[DFT-PBEsol] Sc at the Σ5 (001) twist grain boundary in bcc Mo, 0.99 nm² per solute atom (remark: the same calculation in r2SCAN missed its lab check): energy change on moving the solute from a substitutional site in bulk Mo to the most stable segregation site = -0.33 eV